Calculated properties

InGaZnO₄ in a low-density amorphous state at 4.75 g/cm³, metal with a share of the trapped electrons at interstitial H (charge -1; with two electrons trapped on metals) | LAK ΔSCF on r2SCAN geometries (remark: not checked against measurements; a learned potential made the glass; some sites may ionize in a larger cell; some sites aren't minima in HSE06; some sites include a lasting rearrangement of the glass; most sites are probably less stable than at charge +1) | site-to-site variation (1σ) in the Zn 2p core-level shift across the 8 sites where the atom in question is Zn: 0.22 eV
amorphous 2:3:1 indium-gallium-zinc oxide, nearest metal to an H on metal at interstitial H (charge -1) | HSE06 ΔSCF on r2SCAN geometries (remark: not checked against measurements; a learned potential made the glass; some sites include a lasting rearrangement of the glass; most sites probably have a lower form) | site-to-site variation (1σ) in the Zn 2p core-level shift across the 6 sites where the atom in question is Zn: 0.39 eV
amorphous 4:1:1 indium-gallium-zinc oxide, nearest metal to an H on metal at interstitial H (charge -1) | r2SCAN ΔSCF (remark: not checked against measurements; a learned potential made the glass; some sites include a lasting rearrangement of the glass; most sites probably have a lower form) | site-to-site variation (1σ) in the Zn 2p core-level shift across the 10 sites where the atom in question is Zn: 0.19 eV